addition MoOCl3(g) + SiH4(g) → Mo(SiH3)(OH)Cl3(g) | CCSD(T)//ωB97X-D3(BJ) (remark: not checked against measurements; its basis overbinds saddles with such heavy atoms, so the barrier is probably too low) | enthalpic barrier at 298 K from infinitely separated reactants along the doublet reaction path: 150.8 kJ/mol
SiCl4 + CH3CH(CH3)OH → SiCl3OCH(CH3)2 + HCl (gas-phase protonolysis) | PBE0-D3(BJ)//ωB97X-D3(BJ) (remark: the same calculation in ωB97M-V missed its lab check on activation energies; part of the path wasn't followed, so the barrier may be higher) | singlet TS enthalpy relative to isolated reactants (T = 298 K): 50.1 kJ/mol
gas-phase reaction Ti(NHMe)4 → TiH(NHMe)3 + HN=CH2 | PBE0-D3(BJ)//ωB97M-V (remark: not checked against measurements; the saddle lies below the separated products) | HTS − H_reactants at 298 K, single step: 189.0 kJ/mol
gas-phase ligand exchange between Nb(CH3O)5 and Si2H6 to form NbH(CH3O)4 and CH3OSiH2SiH3 | ωB97M-V//ωB97X-D3(BJ) (remark: not checked against measurements; the saddle lies below the separated products) | singlet TS enthalpy relative to isolated reactants (T = 298 K): 23.4 kJ/mol
gas-phase reaction MoOCl4 + Si(OOH)(OSiH3)3 → MoO(OOSi(OSiH3)3)Cl3 + HCl, second reactant: a molecular model of a hydroperoxide; surface modeled: silica | PBE0-D3(BJ)//ωB97X-D3(BJ) (remark: not checked against measurements) | singlet TS enthalpy relative to isolated reactants (T = 298 K): 3.5 kJ/mol
gas-phase ligand exchange between SiHCl3 and AlI3 to form SiHCl2I and AlClI2 | PBE0-D3(BJ)//ωB97X-D3(BJ) (remark: not checked against measurements) | singlet TS enthalpy relative to isolated reactants (T = 298 K): 43.5 kJ/mol
the gas-phase reaction As(NHMe)3 → AsH(NHMe)2 + HN=CH2 | r2SCAN-D4//PBE0-D3(BJ) (remark: not checked against measurements) | HTS − H_reactants at 298 K, single step: 188.9 kJ/mol
gas-phase reaction MoF5 + SiH4 → MoHF4 + SiH3F | r2SCAN-D4//PBE0-D3(BJ) (remark: not checked against measurements) | one-step activation enthalpy at 298 K relative to the separated reactants: 41.1 kJ/mol